Computed values

* BaAl4O7 (#15), neutral aluminum vacancy (V_Al) (site 2 of 2), supercell size: 48 atoms, reference: pure elements: r2SCAN meta-GGA E_form 13.55 eV
* In4Te3S (#42): DFT-LDA enthalpy of formation -0.29 eV/atom
* Au13Cu2 (#2), zinc substitutional on gold (Zn_Au) (site 6 of 7), 1-in-26 replacement: HISS density of electronic states g(E) within roughly 0.4 eV on either side of the Fermi level 0.208 states/eV per atom
* TaMo3S6Se2 (#187), chlorine substitutional on sulfur (Cl_S) (site 3 of 3), 1-in-18 replacement: DFT-LDA (remark: doubtful: it includes the strain energy of another functional's geometry) energy of substitution 0.86 eV